With MACE-MPA-0+D3(BJ) (machine-learned potential), we obtain for a neutral O vacancy (site 2 of 3) in Hf3TiO8 (C222) (36-atom cell, from the pure elements) a formation energy E$_f$ of 6.18 eV.

With DFT (PBEsol), we obtain for neutral interstitial titanium in PtTi$_3$Si$_4$ (Pm) (32 atoms per supercell, pure elements as reference) a formation energy E$_f$ of 1.13 eV.

With DFT (PBEsol), we obtain for neutral interstitial carbon in Zr$_3$C$_2$ (R$\bar{3}$c) (in the carbon-rich limit, using a cell of 30 atoms) a formation energy E$_f$ of -1.64 eV.

Calculations on a neutral aluminum vacancy defect in GaAlAg$_2$Te$_4$ (I$\bar{4}$) (32 atoms per supercell, pure elements as reference) with WC (remark: doubtful: it includes the strain energy of another functional's geometry) yield a formation energy E$_f$ of 2.74 eV.

Calculations on neutral interstitial nitrogen in rock-salt ZrN (Fm$\bar{3}$m) (in the nitrogen-rich limit, using a cell of 32 atoms) with PET-OMat-S (machine-learned potential) yield a formation energy E$_f$ of 2.87 eV.

With DFT (LDA), we obtain for a neutral Si vacancy (next to 3 Ge and 1 Si) in Si3Ge5 (Pmm2) (under +0.75% of biaxial strain in the (100) plane ({110} on the underlying cubic axes), 32-atom cell, Ge-rich) (remark: doubtful) a formation energy E$_f$ of 3.27 eV.

Calculations on a neutral tungsten vacancy defect (site 2 of 2) in WN (P6$_3$/mmc) (in the nitrogen-rich limit, using a cell of 32 atoms) with vdW-DF (remark: doubtful: it includes the strain energy of another functional's geometry) yield a formation energy E$_f$ of -3.24 eV.

With PBE+D4, we obtain for a neutral Se-on-In antisite (site 5 of 5) in In5Ga3Se5S3 (P1) (32-atom cell, from the pure elements) (remark: doubtful: it includes the strain energy of another functional's geometry) a formation energy E$_f$ of 2.07 eV.

With DFT (r2SCAN), we obtain for a neutral O vacancy (site 1 of 6) in Hf3ZrO8 (Amm2) (24-atom cell, from the pure elements) (remark: doubtful: it includes the strain energy of another functional's geometry) a formation energy E$_f$ of 6.40 eV.

Calculations on a neutral zirconium vacancy defect (4-fold site) in Zr$_3$HfO$_8$ (P$\bar{4}$2m) (24 atoms per supercell, pure elements as reference) with MACE-MPA-0 (machine-learned potential) yield a formation energy E$_f$ of 15.45 eV.

With MACE-MPA-0 (machine-learned potential), we obtain for a neutral lithium interstitial in SiO$_2$ (P1) (in the silicon-rich limit, using a cell of 24 atoms) a formation energy E$_f$ of -1.02 eV.

Calculations on a neutral tellurium vacancy defect in MgTe (F$\bar{4}$3m) (in the magnesium-rich limit, using a cell of 32 atoms) with WC (remark: doubtful: it includes the strain energy of another functional's geometry) yield a formation energy E$_f$ of 1.38 eV.

With DFT (r2SCAN), we obtain for a neutral vanadium vacancy defect in PtVSi (F$\bar{4}$3m) (24 atoms per supercell, pure elements as reference) (remark: doubtful) a formation energy E$_f$ of 0.79 eV.

With PBE+D3(BJ), we obtain for neutral interstitial zirconium in PtZrSe$_3$Te (P3m1) (24 atoms per supercell, pure elements as reference) a formation energy E$_f$ of -1.36 eV.

With DFT (PBE), we obtain for a neutral Ge interstitial in Sn2Si4CGe5 (P1) (24-atom cell, from the pure elements) a formation energy E$_f$ of 2.53 eV.

With MACE-MPA-0+D3(BJ) (machine-learned potential), we obtain for a neutral mercury vacancy defect in ZnHgMgTe$_3$ (P3m1) (24 atoms per supercell, pure elements as reference) a formation energy E$_f$ of 0.88 eV.

Calculations on a neutral Ti vacancy (5-fold site) in TiO2(B) (C2/m) (36-atom cell, O-rich) with DFT (PBE) yield a formation energy E$_f$ of 4.14 eV.

Calculations on a neutral Zn vacancy (site 4 of 4) in HgZn4Te5 (Cm) (30-atom cell, from the pure elements) with DFT (PBE) (remark: doubtful) yield a formation energy E$_f$ of 2.17 eV.

With DFT (PBE), we obtain for a neutral Si vacancy (site 4 of 10) in Ge2Si5 (P1) (28-atom cell, Ge-rich) (remark: doubtful: it includes the strain energy of another functional's geometry) a formation energy E$_f$ of 2.60 eV.

With DFT (r2SCAN), we obtain for a neutral O interstitial in TaW3Si8 (P4/mmm) (24-atom cell, from the pure elements) a formation energy E$_f$ of 0.79 eV.

With SevenNet-0 (machine-learned potential), we obtain for neutral interstitial calcium in AgCaP (P$\bar{6}$2m) (27 atoms per supercell, pure elements as reference) a formation energy E$_f$ of 2.29 eV.

With DFT (PBE), we obtain for a neutral C vacancy (site 7 of 8) in TiSiC2 (P1) (48-atom cell, from the pure elements) a formation energy E$_f$ of 1.17 eV.

Calculations on a neutral Ta vacancy in TaSi3C4 (P3m1) (32-atom cell, from the pure elements) with DFT (PBE) (remark: doubtful: it includes the strain energy of another functional's geometry) yield a formation energy E$_f$ of 2.91 eV.

With PBE+D3(BJ), we obtain for a neutral Ca vacancy in Ca6SnGeO2 (Fm-3m) (30-atom cell, from the pure elements) (remark: doubtful: it includes the strain energy of another functional's geometry) a formation energy E$_f$ of 2.40 eV.